{"formula": "Ti₅Ge₃", "sg": "P6₃/mcm", "case": "r2SCAN structure", "xc": "PBEsol", "mean Fermi velocity vF [×10⁵ m/s]": 2.52}
{"formula": "Ti₂Rh₆B", "sg": "Fm3̄m", "case": "r2SCAN structure", "xc": "PBEsol", "mean Fermi velocity vF [×10⁵ m/s]": 4.55}
{"formula": "CsCl-type ScCd", "case": "r2SCAN structure", "xc": "r2SCAN", "mean Fermi velocity vF [×10⁵ m/s]": 4.67}
{"formula": "anti-CdI2-type Ta₂C", "case": "r2SCAN structure", "xc": "HSE06", "mean Fermi velocity vF [×10⁵ m/s]": 7.77}
{"formula": "Ti3AuH3", "sg": "Pm-3n", "case": "r2SCAN structure", "xc": "HSE06", "mean Fermi velocity vF [×10⁵ m/s]": 4.80}
{"formula": "L21 Rh₂CuSn", "case": "r2SCAN structure", "xc": "HSE06", "mean Fermi velocity vF [×10⁵ m/s]": 8.93}
{"formula": "LuRhSn", "sg": "P-62m", "case": "r2SCAN structure", "xc": "r2SCAN+SOC", "mean Fermi velocity vF [×10⁵ m/s]": 4.72}
{"formula": "TaRhGe", "sg": "Pnma", "case": "r2SCAN structure, axes b < a < c", "xc": "HSE06", "mean Fermi velocity vF [×10⁵ m/s]": 3.41}
{"formula": "LaNiSn", "sg": "Pnma", "case": "r2SCAN structure, axes b < c < a", "xc": "r2SCAN", "mean Fermi velocity vF [×10⁵ m/s]": 3.24}
{"formula": "Mg", "sg": "Im3̄m", "case": "r2SCAN structure", "xc": "HSE06", "remark": "the lattice has imaginary phonons at 295 K in one or more functionals", "mean Fermi velocity vF [×10⁵ m/s]": 13.9}
{"formula": "BaCuSn₂", "sg": "Cmcm", "case": "r2SCAN structure, axes c < a < b", "xc": "r2SCAN", "mean Fermi velocity vF [×10⁵ m/s]": 7.01}
{"formula": "LuCoC2", "sg": "Amm2", "case": "r2SCAN structure, axes a < b < c", "xc": "HSE06", "mean Fermi velocity vF [×10⁵ m/s]": 3.52}
{"formula": "YRuGa₃", "sg": "Pm3̄m", "case": "r2SCAN structure", "xc": "r2SCAN", "mean Fermi velocity vF [×10⁵ m/s]": 5.06}
{"formula": "Zr₂TlC MAX phase", "case": "r2SCAN structure", "xc": "PBEsol", "mean Fermi velocity vF [×10⁵ m/s]": 6.20}
{"formula": "Rb₃Cu₈Se₆", "sg": "C2/m", "case": "r2SCAN structure, axes b < c < a", "xc": "r2SCAN", "mean Fermi velocity vF [×10⁵ m/s]": 2.51}
{"formula": "SrCu2Si2", "sg": "I4/mmm", "case": "r2SCAN structure", "xc": "r2SCAN", "mean Fermi velocity vF [×10⁵ m/s]": 8.64}
{"formula": "Sr₂Au₆Ga₃", "sg": "R3̄c", "case": "r2SCAN structure", "xc": "LAK", "mean Fermi velocity vF [×10⁵ m/s]": 6.34}
{"formula": "YHg₃", "sg": "P6₃/mmc", "case": "r2SCAN structure", "xc": "r2SCAN", "mean Fermi velocity vF [×10⁵ m/s]": 7.52}
{"formula": "Td-TaIrTe₄", "case": "r2SCAN structure, axes a < b < c", "xc": "r2SCAN+SOC", "remark": "without dispersion, so weakly bound layers or chains may lie too far apart; its Fermi surface is small, so slight doping could change this greatly", "mean Fermi velocity vF [×10⁵ m/s]": 2.07}
{"formula": "Ba2Mg3Si4", "sg": "C2/m", "case": "r2SCAN structure, axes b < a < c", "xc": "r2SCAN", "mean Fermi velocity vF [×10⁵ m/s]": 3.76}
{"formula": "ThCr2Si2-type BaRh₂As₂", "case": "r2SCAN structure", "xc": "HSE06", "mean Fermi velocity vF [×10⁵ m/s]": 6.51}
{"formula": "NbRhSi", "sg": "Pnma", "case": "r2SCAN structure, axes b < a < c", "xc": "r2SCAN+SOC", "mean Fermi velocity vF [×10⁵ m/s]": 3.06}
{"formula": "CsCl-type YTl", "case": "r2SCAN structure", "xc": "LAK", "mean Fermi velocity vF [×10⁵ m/s]": 7.22}
{"formula": "skutterudite NiSb₃", "case": "r2SCAN structure", "xc": "r2SCAN", "mean Fermi velocity vF [×10⁵ m/s]": 5.17}